DFT results

Nb2WMoC4 in Cm / SOGGA11 / volume 11 Å³ per atom
LaCuAs in No. 194 / DFT (r2SCAN) / volume 21 Å³ per atom